DFT results

1. wurtzite gallium mononitride (P63mc, #186), oxygen interstitial defect, net charge -2 e: r²SCAN average partial charge from Bader analysis of 3 gallium atoms 1.9 Å away from the defect center 1.70 e, average partial charge from Bader analysis of 3 nitrogen atoms 2.4 Å away from the defect center -1.59 e, average partial charge from Bader analysis of 3 gallium atoms 2.5 Å away from the defect center 1.63 e, average partial charge from Bader analysis of 3 nitrogen atoms 2.5 Å away from the defect center -1.62 e, average partial charge from Bader analysis of 3 gallium atoms 3.8 Å away from the defect center 1.61 e
2. cubic wolfram (Im-3m, #229), randomly distributed C interstitials, N_defects/N_sites = 3.0/100, static ions, directional average: LDA + Kubo-Greenwood on PBEsol geometries (remark: not checked against measurements; spin-orbit coupling, which is left out, would probably raise it) ρ0 18.7 μΩ cm, specific residual resistivity of the defects ρ0/c 6.2 μΩ cm per % of sites
3. He + Xe system (two neutral atoms in free space), lowest-lying state found, classical elastic scattering, repulsive part of the interaction, vs. relative kinetic energy: scalar-relativistic MP2 (remark: the same calculation in r2SCAN missed its lab check on noble gases' repulsion below 80 eV) σMT(E = 100 eV) 2.05 Å², σMT(E = 300 eV) 1.00 Å², σMT(E = 1000 eV) 0.388 Å², σMT(E = 3000 eV) 0.144 Å²
4. gaseous HfCl4(PH3)⁻, doublet, anion of: tetrachloro(phosphine)hafnium: ωB97X-D3(BJ) largest Cl–Hf–P bond angle 156 °
5. F at an interstitial site in a-InGaZnO4, site where it relaxes to a fluoride ion in the -1 charge state, F coordinated to Zn (2.16 Å) and In (2.24 Å), Fermi level at the CBM, relative to ½F2: HSE06 (relaxed in HSE06) (remark: a learned potential made the glass; not checked against measurements; one site in one model) formation energy in charge state -1 -3.13 eV
6. hydroxylated monoclinic HfO2(-111), with 2.3 terminal OH and 2.3 bridging OH per nm², band of the antisymmetric Hf-O stretch of O bonded to three Hf (mixed with the skeletal bend at Hf bonded to Cl and six O; one mode per cell) at the reacting site before the step O-HfCl3* + H2O → O-HfCl2(OH)* + HCl (earlier: HfCl4 binds at O-H and loses Cl as HCl), 1.3 nm² cell: r²SCAN+rVV10 (remark: such values missed their lab check in r2SCAN+rVV10) wave number (harmonic) 668 cm⁻¹, harmonic wavenumber after deuteration (H → D) 678 cm⁻¹
7. hexagonal dipalladium silicide(10-11) surface (P-62m, #189), outer planes as cut: Pd/Pd/Pd/Pd at depths of 0.0/0.5/0.8/1.1 Å: optB88-vdW//rev-vdW-DF2 (remark: not checked against measurements) work function φ 4.79 eV; vs measured: Pd2Si (P-62m): work function = 5.1 eV (approximate mid-value of reported values)
8. AlH(CH3)2F(a) → AlH(CH3)F(a) + CH3(a) at the Al-terminated Al3Ta(110) surface: RPBE//rev-vdW-DF2 (remark: this method puts whole depositions too far uphill) ΔE_rxn (species adsorbed separately) -0.03 eV
9. an O vacancy with 2 N in place of 2 O beside it near the interface of amorphous HfO2 on amorphous In2O3, 1.3 Å into the amorphous In2O3 from interface 1: TASK (remark: one site in one model; a metastable level in HSE06; the glass itself may hold the carrier; the same calculation in HSE06 missed its lab check) ε(+1/0) − E_VBM, a-In2O3 0.81 eV
10. non-crystalline In-Zn oxide of metal composition In:Zn = 1:2, Zn atom (bonded to 4 O; 3.63 Å from the defect) at an O vacancy holding one H (charge -1; as H on metal; the missing O was bonded to 2 In and 2 Zn; nearest metals Zn at 1.9 Å, Zn at 2.0 Å, In at 2.2 Å, In at 2.4 Å and Zn at 3.3 Å): r²SCAN (remark: such values missed their lab check; a learned potential made the glass; it may ionize in a larger cell; metals trap two of the electrons, and in HSE06 such forms are almost never as stable as charge +1) ⁶⁷Zn C_Q 21.6 MHz, EFG asymmetry parameter η 0.32
11. aqueous Si-N bond scission in Si(OH)2F-NHSiH3 (a cluster representing silicon nitride) by HF in the presence of H3O⁺, with 3 extra water molecules treated explicitly, 1 mol L⁻¹ preassembled etchant, via an associative pathway: PBE0-D3(BJ)/SMD//B3LYP-D4 (remark: this method missed its lab check) Gibbs free energy of the reactant complex relative to the separated reactants at 25 °C 25.7 kJ/mol, Gibbs free energy difference ΔG at 25 °C of transition state 1 (Si-F formation accompanied by H transfer) with respect to the sum of the isolated reactants 41.4 kJ/mol, ΔGIM relative to the sum of the isolated reactants (adduct intermediate, T = 25 °C) -22.4 kJ/mol, G_rel(TS2) at 25 °C (Si–N bond rupture, isolated reactants = 0) 0.2 kJ/mol, ΔG of the product complex vs. separated reactants (25 °C) -62.8 kJ/mol
12. polar orthorhombic (Pca21) ZrO2 with Mg on 3.12% of the cation sites and compensating vacancies on 1.56% of the O sites, clamped to the polar phase's (111) plane at 0% biaxial strain, in its own lowest orientation, one quasi-random Zr31MgO63 cell: HSE06 on r²SCAN+rVV10 geometries (remark: not checked against measurements) energy relative to the polar orthorhombic Pca2_1 film 0.0 meV per formula unit
13. •N≡Ga2Al center near the Si3N4 interface with polar Al0.25Ga0.75N surfaces, at a depth of 1.0 Å in Al0.25Ga0.75N, measured from interface 2 between its N face (000-1) and Si3N4: HSE (remark: one site in one model; this method missed its lab check) isotropic 14N hyperfine splitting constant of the atom bearing the most spin density, in the 0 charge state 32.4 MHz
14. amorphous mixed oxide of indium, gallium and zinc in the atomic proportions 1:3:6, O atom (neighbours Zn at 2.01 Å (which has 4 O), Ga at 2.06 Å (5 O), Zn at 2.16 Å (5 O), In at 2.21 Å (6 O)), no defects, quench #4, broadening = 1 eV, energy calibrated to expt. ZnO peak: r²SCAN with a full core hole (remark: not checked against measurements; a learned potential made the glass) O K-edge absorption intensity at the top of peak 1 of 3 (as a cross section) 1.26 Mb, O K-edge absorption cross section at the 2nd of 3 peaks 0.88 Mb, oxygen K-edge X-ray absorption cross section at peak 3 of 3 0.59 Mb
15. the gas-phase dissociative ionization e⁻ + CoCl2(PMe3) → CoCl2⁺ + PMe3 + 2 e⁻: B2GP-PLYP-D3(BJ)//ωB97X-D3(BJ) (remark: not checked against measurements) 0 K thermochemical limit for the reaction 11.99 eV
16. (101)-oriented α-cristobalite SiO2 with a single-silanol surface concentration of 4.9 × 10¹⁴ cm⁻², O atom (in C6H15HfO3; bonded to C and Hf; one of 2 alike) of the adsorbed product of the step O-Hf(OiPr)3* + H2O → O-Hf(OH)(OiPr)2* + iPrOH (earlier: Hf(OiPr)4 monomer binds at O-H and loses OiPr as iPrOH), areal coverage of 0.61 per square nanometer: PBEsol ΔSCF on r²SCAN+rVV10 geometries (remark: its lab check passed, but had no case like this; the product may have lower forms) O 1s binding energy (referenced to the vacuum level of the adsorbate-free surface, calibrated to one measured line) 536.94 eV, O 1s core-level shift with respect to the substrate line -1.01 eV
17. 5-cation-layer free-standing (10-10) slab of hexagonal wurtzite AlN (P63mc), adsorbate-free: one-shot HSE06 on r²SCAN+rVV10 orbitals and geometries (remark: not checked against measurements) γ_surf (mean of both faces) 2.35 J/m2, E_rel (ref. bulk WZ, P63mc) 452.9 meV per cation
18. vapor-phase conversion of Fe(CO)4 into FeH2(CO)4 via H2 oxidative addition: transition-state theory with Eckart tunneling on ωB97M-V//ωB97X-D3(BJ) (remark: this method missed its lab check on rates; in ωB97M-V at 300 °C it's limited by collisions, so only an upper bound; needs a change of spin, so may be far slower; overstated, as the saddle lies below the reactants; may be far slower at low pressure) log10 of the per-collision reaction probability for the singlet pathway at 100 °C in the high-pressure limit 0.0, log10 of the per-collision reaction probability for the singlet pathway at 200 °C in the high-pressure limit 0.0, log10 of the per-collision reaction probability for the singlet pathway at 300 °C in the high-pressure limit -0.2, log10 of the per-collision reaction probability for the singlet pathway at 400 °C in the high-pressure limit -0.7
19. gas-phase dissociative electron attachment e⁻ + GaEt2Cl → GaEt2 + Cl⁻: CCSD(T)//ωB97X-D3(BJ) (remark: not checked against measurements) 0 K thermochemical limit for the reaction 1.22 eV
20. amorphous Si3N4 surface with 4.3 NH2 nm⁻² and 4.3 NH nm⁻², Mo(CO)6 adsorbed on a full inhibitor layer of butyltrihydroxysilane (bound by Si(nBu)(OH)3 + NH2* → SiC4H11O3* + NH3; 3.4 per nm²), less one molecule per cell,, 1.16 nm² of surface per supercell: optB88-vdW//r²SCAN+rVV10 (remark: not checked against measurements; one patch of a glass that a learned potential made; the reference layer relaxed to a lower form; the slab has a lower form) E_ads of the molecule (negative = bound) -1.11 eV
21. Si (Fd-3m), under a constant hydrostatic pressure of 4 GPa, in tension along [100], other stresses relaxed, stress and strain counted from the hydrostatic state: r²SCAN enthalpy change ΔH at a tensile strain of 1% 0.9 meV per atom, enthalpy change ΔH at a tensile strain of 2.5% 5.3 meV per atom, enthalpy change ΔH at a tensile strain of 5% 21.6 meV per atom, enthalpy change ΔH at a tensile strain of 7.5% 48.9 meV per atom, enthalpy change ΔH at a tensile strain of 10% 87.3 meV per atom, enthalpy change ΔH at a tensile strain of 12.5% 136.5 meV per atom
22. reaction MoO2Cl2* + Si* → MoO2Cl* + SiCl* on Mo/Si-terminated tetragonal MoSi2(110): harmonic transition-state theory on rev-vdW-DF2 (remark: this method missed its lab check on barriers) log10 of the forward rate constant in site⁻¹ s⁻¹ at 200 °C and unit coverages 4.2, log10 of the forward rate constant in site⁻¹ s⁻¹ at 300 °C and unit coverages 5.8, log10 of the forward rate constant in site⁻¹ s⁻¹ at 400 °C and unit coverages 7.0, lg(k_rev/s⁻¹) at 300 °C, site-normalised, unit coverages 8.6
23. bare Mo(110) versus amorphous SiO2 with 4.1 OH per nm², initial uptake of MoO2Cl2 after the inhibitor 1,3-dimethylimidazol-2-ylidene (100 Pa; a full layer wherever it stays), precursor at 10 Pa: transition-state theory on r²SCAN+rVV10 (no better than guessing on published processes) (remark: this method missed its lab check on sticking probabilities; first steps on ideal surfaces, not a film's selectivity; one patch of a glass that a learned potential made; the limits are for a further step that takes 1 s or no time; the slab has a lower form; this approach missed its lab check on selectivity; uptake on Mo(110) may be too high) lower estimate of log10 of the relative uptake rate, Mo(110) vs. SiO2, at T = 250 °C 0.0, upper end of the range of log10(rate on Mo(110) / rate on SiO2) for uptake at 250 °C 2.2
24. hexagonal elemental ruthenium (P63/mmc, #194), self-supporting film (orientation (10-10), thickness 1.88 nm), atomic layers: 16, termination: Ru (both surfaces), as-cut outer layer spacing: 0.78 Å: r²SCAN (remark: magnetic here, unlike the bulk, perhaps spuriously; functionals differ widely on its moments) Fermi-level DOS per atom 0.883 states/(eV atom)
25. single Sc atom on suspended monolayer h-BN with a six-atom nanopore (one ring missing), 6 rim atoms each saturated by one H: RPBE on r²SCAN+rVV10 geometries (remark: the same calculation in r2SCAN+rVV10 missed its lab check) binding strength at the deepest site, measured from the isolated atom (positive if bound) 0.22 eV, ETS − E_free atom for penetration through the sheet 0.22 eV, ΔE_min (ref. adatom on pristine sheet) -0.28 eV, energy change from an adatom on the pristine sheet to the transition state for crossing the sheet 0.15 eV
26. SiClOC(CH3)(CHC(CH3)(O)) adsorbed at the Si-terminated (111) face of NiSi2: rev-vdW-DF2 net atoms-in-molecules (AIM) charge of the adsorbate -1.19 e, ΔΦ upon adsorption (1 adsorbate per 1.15 nm²) -0.13 eV, highest unscaled harmonic adsorbate frequency ω_max 3067 cm⁻¹
27. Al(C2H5)2(a) → Al(C2H5)(a) + C2H5(a) at the Al-terminated RuAl(100) surface: r²SCAN+rVV10//rev-vdW-DF2 (remark: the same calculation in rev-vdW-DF2 missed its lab check) reaction barrier measured from the adsorbed reactant 0.82 eV
28. C:HfO2 in the antipolar Pbca phase, 12.5 cation% C, fully relaxed Hf28C4O64 supercell, one special quasi-random structure: DFT-LDA (remark: not checked against measurements) calculated band gap (counting any defect levels) 3.32 eV
29. elementary step cyclo[CH(CH3)CH2CH2CH2CH2CH2]* → cyclo[C(CH3)CH2CH2CH2CH2CH2]* + H* on the Mo(110) surface: harmonic transition-state theory on optB88-vdW//rev-vdW-DF2 (remark: the same calculation in rev-vdW-DF2 missed its lab check on barriers) log10 kf(200 °C) in s⁻¹ 3.2, log10 kf(300 °C) in s⁻¹ 4.8, log10 kf(400 °C) in s⁻¹ 5.9, lg(k_rev/s⁻¹) at 300 °C, site-normalised, unit coverages 5.4, log10 of the probability of reaction per surface impingement from the gas at 300 °C -4.0
30. HF-assisted Si(NH2)3-NH2 + H2O reaction (aqueous Si–N cleavage, silicon nitride cluster model), 3 additional explicit H₂O, etchant at 1 mol L⁻¹, associative reaction path: PBE0-D3(BJ)/SMD//B3LYP-D4 (remark: this method missed its lab check; the change with temperature is unreliable; ωB97M-V's Si-N barriers are far below those from measured etch rates) decadic logarithm of the Eyring–Polanyi rate per bond in s⁻¹ at 80 °C with etchant at 1 mol dm⁻³ 3.4
31. C (Fd-3m), interstitial Mn, charge +1: r²SCAN (remark: rough, as a distortion around the defect is nearly unstable) on-site IFC of Mn (softest axis) 57.7 eV/Å², middle eigenvalue of the on-site force-constant matrix of Mn 62.0 eV/Å², on-site spring constant k_max of manganese in the direction of greatest stiffness 62.0 eV/Å²
32. gas-phase dissociation Ru(C6H6)(cod)⁺ → Ru(cod)⁺ + C6H6, cod: 1,5-cyclooctadiene: ωB97M-V//ωB97X-D3(BJ) (remark: not checked against measurements) dissociation energy at 0 K 2.51 eV